compound	space group	theory	position of the strongest Raman peak (HSE06) [cm-1]	Raman scattering efficiency of the strongest peak above 50 cm⁻¹ (HSE06) [10⁻⁹ per cm and steradian]	total Raman scattering efficiency above 50 cm⁻¹ (HSE06, LO modes excluded) [10⁻⁹ per cm and steradian]	HSE06 area fraction of the strongest peak in the Raman spectrum [%]	maximum phonon frequency ω_max at Γ (HSE06, no NAC) [cm-1]
tetragonal NiNa2O2	I4/mmm, tetragonal	HSE	771	123.8	226.1	55	832